r²SCAN+rVV10 run on Si(100)-(2×1) with every dimer capped by one OH and one H, the OH groups aligned on one side of the row, Cl atom (in AlCl; bonded to Al) of the adsorbed product of the step O-H* + O-AlCl2* → (O)2AlCl* + HCl (earlier: AlCl3 monomer binds at O-H and loses Cl as HCl), at a coverage of 0.85/nm² (remark: the product may have lower forms) finished: length of the Cl–Al bond = 2.07 Å, z − z(top heavy atom of the adsorbate-free surface) = 2.5 Å
r²SCAN+rVV10 run on hydroxylated (0001) slab of wurtzite ZnO (bridging OH: 5.6 nm⁻²), Cl atom (in AlCl2; bonded to Al) of the adsorbed product of the step O-H* + AlCl3 → O-AlCl2* + HCl, at a coverage of 0.92/nm² (remark: the slab has an unscreened polarization field; the product may have lower forms) finished: length of the Cl–Al bond = 2.12 Å, z − z(top heavy atom of the adsorbate-free surface) = 3.4 Å
r²SCAN+rVV10 run on clean AlN(101̄0), Cl atom (bonded to Al of the surface) of reacted BCl3 (split into BCl2 (on Al and N) and Cl (on Al)), at a coverage of 1.08/nm² (remark: other products may be lower) finished: interatomic distance of the Cl-Al bond (adsorbate to substrate) = 2.16 Å, z − z(top heavy atom of the adsorbate-free surface) = 2.2 Å
r²SCAN+rVV10 run on low-cristobalite SiO₂ (101) facet terminated by single silanols at 4.9/nm², Cl atom (bonded to Al; accepting an H bond from O; one of 2 alike) of intact adsorbed AlMeCl2, at a coverage of 0.61/nm² finished: length of the Cl–Al bond = 2.14 Å, r(H···A) as hydrogen-bond acceptor from O–H = 2.37 Å, z − z(top heavy atom of the adsorbate-free surface) = 1.6 Å